DFT results

compound, symmetry, system, method, remark, result
Ba2PdSe, R-3m, -, AM05, -, calculated maximum bandgap in the neighbourhood of the Fermi energy 0.775 eV; calculated highest occupied to lowest unoccupied eigenvalue gap 0.775 eV
Pd5AuIn6, P2/m, "neutral V_Pd defect (site 2 of 3), 24-atom cell, from the pure elements", MACE-MPA-0 (machine-learned potential), doubtful, energy of formation 0.73 eV
IrCoPbO6, P312, "neutral V_O defect, 27-atom cell, from the pure elements", DFT-PBEsol, doubtful, energy of formation 2.34 eV
ZrPdAs, P6_3/mmc, "Ag_Pd defect, 1 in 12", DFT (r2SCAN), -, substitution energy 1.78 eV
Ba2FeGe2O7, P-42_1m, "Bi_Ge defect, 1 in 8", r2SCAN+rVV10, -, total magnetization of the cell 17 Bohr magnetons; largest atomic spin magnetic moment 3.580 Bohr magnetons
Sc2CoAs, Amm2, -, PBEsol+DMFT, -, maximum long-time d-shell magnetic moment in the paramagnetic phase 0.260 Bohr magnetons; largest instantaneous d-shell magnetic moment 1.443 Bohr magnetons; quasiparticle mass enhancement 1.346
Zr8Bi, I4/mmm, "(001)-oriented surface, 6.3 Å film", DFT-PBEsol, -, electronic DOS in a window of about ±0.2 eV centered on the Fermi energy 1.359 states/eV per atom
Y2Pt6P, R-3m, -, DFT-PBEsol, -, cell volume per atom 17.1 Å³/atom
ordered In0.875Ga0.125P0.875Sb0.125, Cm, "neutral Ga_In defect (site 4 of 7), 32-atom cell, from the pure elements", DFT-PBEsol, -, energy of formation -0.43 eV
CuHg2GaTe4, I-42m, "Pb_Cu defect, 1 in 4", PET-OMat-S (machine-learned potential), -, substitution energy 0.46 eV
Y2ScN3, Immm, "(010)-oriented surface, 7.1 Å film", DFT (r2SCAN), -, E_surf 1.17 J/m²
AgSe3I, Pmna, "S_Se defect (3-fold site), 1 in 24", MACE-MPA-0+D3(BJ) (machine-learned potential), doubtful: it relaxed to a cell whose proportions differ from the given one's by over 8%, substitution energy 0.06 eV
CrCdO6I, P312, "neutral Cr_i defect, 27-atom cell", r2SCAN+rVV10, not the ground state, total magnetization of the cell 9 Bohr magnetons; largest atomic spin magnetic moment 2.449 Bohr magnetons
CsCuF3, P4/mbm, -, DFT (r2SCAN), -, cell volume per atom 16.3 Å³/atom
RbKAu2, Amm2, -, DFT (r2SCAN), -, cell volume per atom 34.3 Å³/atom
PbOsO3, I4_1/amd, "neutral V_Os defect, 40-atom cell, from the pure elements", PET-MAD-S 1.6 (machine-learned potential), -, energy of formation 2.06 eV